formula  symmetry  case  functional  remark  ΔEf [eV]
Sc₈C₃Se₄O  R3̄m  neutral Sc-site vacancy (V_Sc) (next to 2 C and 1 O), 32-atom supercell, elemental reference states  hybrid DFT (HSE06)  doubtful: it includes the strain energy of another functional's geometry  3.2
PdSnS  P2₁3  neutral S-site vacancy (V_S), 24-atom supercell, elemental reference states  TPSS  -  2.0
Rb₃KNa₂Bi₂  P3m1  neutral interstitial Li atom (Liᵢ), 32-atom supercell, elemental reference states  DFT (r2SCAN)  -  1.0
Cd₃Zn₅Te₈  Pmm2  neutral Cd antisite on the Zn site (Cd_Zn) (site 1 of 4), 32-atom supercell, elemental reference states  DFT (PBEsol)  -  0.1
W₄STe₇  Cm  neutral Te antisite on the W site (Te_W) (site 3 of 4), 24-atom supercell, elemental reference states  r2SCAN+SOC  doubtful: it includes the strain energy of another functional's geometry  3.3
TiMo₅IrAg  Pmm2  neutral Mo-site vacancy (V_Mo) (site 1 of 3), 32-atom supercell, elemental reference states  DFT (r2SCAN)  -  2.0
HfSnS3Te  Cm  neutral Hf vacancy (5-fold site), 24-atom cell, from the pure elements  SevenNet-0 (machine-learned potential)  doubtful: it includes the strain energy of another functional's geometry  5.6
Zr₅Si₄  P6₃/mcm  neutral Zr-site vacancy (V_Zr) (7-fold site), Si-rich case, periodic cell with 36 atoms  MACE-MPA-0 (machine-learned potential)  -  1.6
MgHg₅SeTe₅  P1  neutral Hg-site vacancy (V_Hg) (site 1 of 5), 36-atom supercell, elemental reference states  hybrid DFT (HSE06)  doubtful: it includes the strain energy of another functional's geometry  2.4
TiCo₂Al₅  I4/mmm  neutral Co antisite on the Al site (Co_Al) (12-fold site), 32-atom supercell, elemental reference states  DFT (r2SCAN)  -  0.8
ZnIn₃AsSe₄  P1  neutral Se self-interstitial (Seᵢ), 36-atom supercell, elemental reference states  DFT (PBEsol)  -  1.4
Al₅As₂Sb₃  R3m  neutral Al-site vacancy (V_Al) (site 5 of 5), 40-atom supercell, elemental reference states  r2SCAN+D3(BJ)-ATM  doubtful  2.8